At the r2SCAN level, an O atom (bonded to 2 In and 1 Ga; 2.64 Å from the defect) at interstitial H (charge -1; as H on metal; nearest metals Zn at 1.8 Å, In at 1.9 Å, In at 2.8 Å, Ga at 2.8 Å and In at 3.1 Å) in low-density a-InGaZnO4 (ρ = 5.24 g/cm³) (remark: such values missed their lab check; a learned potential made the glass; usually not the lowest form at this charge) shows a ¹⁷O quadrupole coupling C_Q (eQV_zz/h) of 5.59 MHz and an electric-field-gradient (EFG) asymmetry η of 0.74.